AM05 run on zirconium titanium molybdenum silicide Zr₂TiMoSi₈ [P2] finished: formation energy = -0.7 eV per atom
PBEsol run on indium gallium selenide InGaSe₂, 2D form finished: formation energy = -0.4 eV per atom
PBE run on lead tin oxide Pb₃SnO₄ [Pmm2], 2D form, 1L nanosheet (remark: doubtful: it includes the strain energy of another functional's geometry) finished: formation energy = -1.1 eV per atom
SevenNet-0+D3(BJ) (machine-learned potential) run on gallium aluminum nitride GaAlN₂ [P4/mmm] finished: formation energy = -0.8 eV per atom
PBE run on gallium aluminum nitride GaAl₂N₃ [Cmc2₁] (remark: doubtful: it includes the strain energy of another functional's geometry) finished: formation energy = -1.0 eV per atom
LDA run on Bi₄Se₅Te [C2/m], 2D form, 1L nanosheet (remark: doubtful: it includes the strain energy of another functional's geometry) finished: formation energy = -0.3 eV per atom
r2SCAN run on iridium palladium germanide IrPdGe [P4/nmm] (remark: doubtful: it includes the strain energy of another functional's geometry) finished: formation energy = -0.3 eV per atom
LDA run on Ge₂SbInS₅ [P3m1], 2D form, 1L nanosheet (remark: doubtful: it includes the strain energy of another functional's geometry) finished: formation energy = -0.4 eV per atom
revPBE run on LiAgTaNbTe6 [Cm] (remark: doubtful: it includes the strain energy of another functional's geometry) finished: formation energy = -0.4 eV per atom
PBE run on ZnSiN₂ [R3̄m] (remark: doubtful) finished: formation energy = -0.3 eV per atom
MACE-MPA-0 (machine-learned potential) run on NaLiTa2O6 [R3] finished: formation energy = -2.8 eV per atom
SevenNet-l3i5 (machine-learned potential) run on yttrium scandium indium nitride Y₂ScInN₄ [R3̄m] finished: formation energy = -1.3 eV per atom
PBE run on TaNb₂Co₃Ge₂Si [Amm2] (remark: doubtful: it includes the strain energy of another functional's geometry) finished: formation energy = -0.4 eV per atom
LDA run on WMoTe4 [Pm] (remark: doubtful: it includes the strain energy of another functional's geometry) finished: formation energy = -0.2 eV per atom
PET-OMat-S (machine-learned potential) run on D1a WNi₄ finished: formation energy = -0.1 eV per atom
vdW-DF-cx run on scandium indium gallium nitride Sc₂InGa₂N₅ [Cm] (remark: doubtful: it includes the strain energy of another functional's geometry) finished: formation energy = -1.1 eV per atom
optB88-vdW run on rubidium potassium sulfide RbKS₃ [Cmc2₁] finished: formation energy = -1.2 eV per atom
rev-vdW-DF2 run on brucite MgH2O2 [P-3m1], sheet, 1 layer finished: formation energy = -1.8 eV per atom
MACE-MPA-0 (machine-learned potential) run on intermetallic Mn₃Cu₂AuSn₂ [Pm] finished: formation energy = 0.1 eV per atom
r²SCAN+D3(BJ) run on indium telluride InTe [P6₃/mmc] finished: formation energy = -0.5 eV per atom [measured: InTe (I4/mcm): formation enthalpy = -17.2 kcal/mol (298 K)]
MACE-MPA-0 (machine-learned potential) run on cubic Ag₂O [Pn3̄m] finished: formation energy = -0.2 eV per atom [measured: formation enthalpy = -30.56 kJ/mol (298 K)]
LDA run on Ga₆BiPO₁₄ [R3m] (remark: doubtful: it includes the strain energy of another functional's geometry) finished: formation energy = -1.8 eV per atom
PBEsol run on wolframite-type ScTaO₄ [P2/c] finished: formation energy = -3.3 eV per atom
optB88-vdW run on zirconium tin sulfide ZrSnS₄ [P2/m] finished: formation energy = -1.1 eV per atom